Calculated properties

Ni3Si4(10-17) slab (space group R-3m), non-spin-polarized by r²SCAN => work function Φ 4.66 eV
NiAu2GeO4 (space group P2/m), neutral vacant O site (Va_O) by r²SCAN+U => vacancy-induced Δμ_tot 0.00 μ_B
Cu2GeO3 (space group Cc) by HSE06 => calculated VBM–CBM gap 1.55 eV
Ti16PtSi31 (space group C2) by r²SCAN => E_form -0.51 eV atom⁻¹